Simulation summary

monoclinic HfO2 [P21/c, #14], vacancy–vacancy complex (V_{O}–V_{Hf}), on O bonded to 3 Hf at 2.08 Å on average, magnetization 1 μB per cell at charge -1 and 0 μB per cell at charge -2 | DFT-r2SCAN (remark: one charge is never the lowest (negative U); such barriers missed their lab check, and real ones can be far lower) | classical capture barrier from the configuration-coordinate curves (electron capture at charge -1) 1.02 eV
diamond cubic Si [Fd-3m], Al on Si's site next to interstitial C, net spin 1 μB at charge 0 and 0 μB at charge -1, in a metastable form at charge 0 | DFT-r2SCAN (remark: from an extrapolated curve; such barriers missed their lab check, and real ones can be far lower) | classical capture barrier from the configuration-coordinate curves (hole capture at charge -1) 0.51 eV
wurtzite GaN [P63mc], P on N's site next to interstitial H, net spin 1 μB at charge 0 and 0 μB at charge -1, in a metastable form at charge 0 | HISS (remark: one charge is never the lowest (negative U); such barriers missed their lab check, and real ones can be far lower) | classical capture barrier from the configuration-coordinate curves (electron capture at charge 0) 0.12 eV | Marcus capture barrier (electron capture at charge 0) 0.28 eV | Marcus capture barrier (hole capture at charge -1) 0.33 eV
3C-SiC [F-43m, #216], manganese incorporated on the silicon sublattice, overall spin moment 3 μB when the defect charge is 0, 4 μB when it is -1 | DFT-HSE06 (remark: the carrier changes its orbital on the way; such barriers missed their lab check, and real ones can be far lower) | classical capture barrier from the configuration-coordinate curves (electron capture at charge 0) 0.04 eV | Marcus capture barrier (electron capture at charge 0) 0.05 eV | Marcus capture barrier (hole capture at charge -1) 1.12 eV